Computed values

Formula & Space group & Case & Method & net spin magnetic moment per cell [μ_B] & max. atomic spin moment m$_{s}$ [μ_B] \\
\hline
TeO3 & R-3c & Hf substituting for Te, 1 in 8 & r2SCAN & 2 & 0.154 \\
La$_{2}$TeH$_{4}$ & R$\bar{3}$m & P substitutional on Te, 14.3% P-doped & ωB97X & 1 & 0.327 \\
Cd4ZnS5 & I-4 & As substituting for S (next to 4 Cd), 1 in 15 & vdW-DF & 0.999 & 0.437 \\
In$_{2}$Ga$_{3}$Al$_{3}$P$_{8}$ & Pm & Ti substitutional on Al (site 2 of 3), site fraction 1/6 & r2SCAN & 1 & 0.780 \\